Computed values

AlGa₃O₆ [Cm], +2% uniaxial strain along [010]; GLLB-SC; mean electron mass 0.33 m_e
AuLiCl₂ [R3̄m]; PBE+D3; mean electron mass 0.35 m_e
SnHfSr₂O₆ [Fm3̄m], on the lattice of Sr2HfGeO6; PBEsol; mean electron mass 0.36 m_e
MnCl₂ [C2/m]; LDA (remark: doubtful); mean electron mass 1.84 m_e
Sn₆S₅Se [Amm2]; rev-vdW-DF2 (remark: doubtful: the gap is so narrow that the bands may be inverted); mean electron mass 0.21 m_e
realgar (AsS) [P21/c]; rev-vdW-DF2; mean electron mass 0.75 m_e
BiSbO4 [Cmmm], -0.8% biaxial strain in the (001) plane; PBEsol; mean electron mass 0.37 m_e
inverse spinel Ga₂MgO₄ [Imma], +2.25% uniaxial strain along [001]; PBE (remark: doubtful: the differences between the cells may be largely numerical noise or rounding); mean electron mass 0.25 m_e
AlGaPAs [R3m]; r²SCAN (remark: doubtful); mean electron mass 0.14 m_e
M'-TaYO₄ [P2/c], at 5 GPa; PBE (remark: doubtful); mean electron mass 1.75 m_e
WSnNa₆O₈ [P2], +1.2% biaxial strain in the (001) plane; PBEsol (remark: doubtful); mean electron mass 0.83 m_e
spinel Si₃N₄, -0.75% biaxial strain in the (001) plane; r²SCAN; mean electron mass 0.38 m_e; vs measured: Si3N4 (amorphous): electron mass = 0.5 m_e (film, approximate value)
AlGa₃P₄ [Amm2]; PBE+D3 (remark: doubtful: the cell isn't fully relaxed); mean electron mass 0.25 m_e
SnHf₂SiO₈ [I4̄m2], +3% biaxial strain in the (001) plane; PBE; mean electron mass 0.53 m_e
LuYSi₂O₇ [C2], -1.6% uniaxial strain along [001]; PBE; mean electron mass 0.52 m_e
AlInS₃ [R3̄]; PBEsol; mean electron mass 0.14 m_e